{"compound": "CaY₃Pt₄Zn₂", "space_group": "C2", "method": "r²SCAN", "remark": "without LO-TO splitting", "ω_max(Γ) [1/cm]": 229}
{"compound": "Mg₂CdHg₄S₇", "space_group": "R3m", "system": "biaxially strained by +1.5% in the (0001) plane, cell otherwise fixed", "method": "GGA-PBEsol", "lowest optical phonon frequency at Γ (imaginary shown as negative) [1/cm]": 17.65}
{"compound": "LuYInGa", "space_group": "P4mm", "method": "GGA-PBEsol", "remark": "without LO-TO splitting", "ω_max(Γ) [1/cm]": 153}
{"compound": "Li₂GeS₃", "space_group": "Cc", "method": "GGA-PBEsol", "bulk elastic modulus [GPa]": 36}